amorphous InGaZnO4 (cooled at 3 K/ps), In atom (neighbours O at 2.07, 2.08, 2.21, 2.27, 2.31 and 2.37 Å; nearest metal Zn at 3.06 Å; 4.49 Å from the defect) at an O vacancy (charge +1; the missing O was bonded to 1 In, 1 Ga and 1 Zn; nearest metals Ga at 1.6 Å, Zn at 1.8 Å, In at 2.0 Å, Zn at 3.4 Å and In at 3.4 Å); r2SCAN (remark: a learned potential made the glass; this form is never the stable one in HSE06); atomic s spin population ρs in the PAW sphere 0.005 electrons; spin-up minus spin-down p occupancy of the atom's PAW sphere 0.003 electrons; nd↑ − nd↓ in the atom's PAW sphere 0.001 electrons
methylated amorphous SiO2 (a model of SiOCH), with 2.8 Si-CH3 and 1.4 OH per nm², reaction C5H9O2* + H* → tBuCOOH at a full inhibitor layer of pivalic acid (bound by tBuCOOH + OH* → C5H9O2* + H2O; 0.7 per nm²), 1.45 nm² cell; r2SCAN+rVV10 (remark: this method missed its lab check on layers' densities and losses; a lower path may exist; one patch of a glass that a learned potential made; the products lie above the transition state; the saddle may be that of another motion; the slab may have a lower form); energy barrier to reaction 0.91 eV